Computed values

T′-praseodymium cuprate (I4/mmm), under 10 GPa / DFT (PBE) / (V − V0)/V0 -6.135 %
TaP (P63/mmc), at 5 GPa / DFT (PBE) / (V − V0)/V0 -2.396 %
chalcopyrite silver aluminum selenide, under 1.5 GPa / DFT (PBE) / (V − V0)/V0 -2.626 %
Mn2NiAuSb2 (R3m), under 6 GPa / DFT (PBEsol) / (V − V0)/V0 -4.921 %